Computed values

Sb3AlB2P6 (Cm), keeping the Ga3AlB2P6 lattice by r2SCAN meta-GGA -> near-Fermi-level density of states (DOS, window half-width ≈ 0.4 eV) 0.319 states/eV per atom
nickel aluminum carbide Ni9Al3C (P4/mmm) by WC (remark: doubtful: the average over energy may be far from the value at the Fermi level itself, and can even change the other way) -> near-Fermi-level density of states (DOS, window half-width ≈ 0.4 eV) 0.638 states/eV per atom
tungsten ruthenium iridium oxide WRuIr2O8 (Cmmm), biaxial ε_∥ = +0.5%, (010) plane by DFT (PBE) -> near-Fermi-level density of states (DOS, window half-width ≈ 0.4 eV) 0.413 states/eV per atom, strain energy 0.981 meV per atom, average in-plane normal stress (+ tensile, − compressive) 3.055 GPa
Hf3TiNb2N6 (C2/m), +3% uniaxial strain along [001] by TPSS -> near-Fermi-level density of states (DOS, window half-width ≈ 0.4 eV) 0.360 states/eV per atom
ordered W0.5Mo0.5N (P3m1), P3m1 ordering, 6% unlike pairs by PBE+SOC -> near-Fermi-level density of states (DOS, window half-width ≈ 0.4 eV) 0.391 states/eV per atom
Au2CuSn3 intermetallic (C2/m), biaxial ε_∥ = -2.4%, (100) plane by BLYP -> near-Fermi-level density of states (DOS, window half-width ≈ 0.4 eV) 0.408 states/eV per atom, strain energy 6.368 meV per atom, average in-plane normal stress (+ tensile, − compressive) -1.917 GPa
La2Ru6InSi3 (Pmm2), +1.5% uniaxial strain along [001] by RPBE -> near-Fermi-level density of states (DOS, window half-width ≈ 0.4 eV) 0.807 states/eV per atom
HfNbGe2O8 (P-4m2), 4.5 GPa by DFT (PBE) -> near-Fermi-level density of states (DOS, window half-width ≈ 0.4 eV) 0.178 states/eV per atom